{"compound": "Bi₂LaK₃", "space_group": "No. 11", "method": "r²SCAN+rVV10", "theoretical E_g^dir [eV]": 0.60}